First-principles data

rutile GeO2 (P42/mnm, No. 136), silicon dopant on a germanium site paired with a nitrogen dopant on an oxygen site, q = 0, S = 1/2, approximately C_2v symmetry by PBEsol on HSE06 geometries -> net spin on all the Ge atoms -0.01 electrons, net spin on all the N atoms 0.79 electrons, net spin on all the O atoms 0.23 electrons, net spin on all the Si atoms -0.01 electrons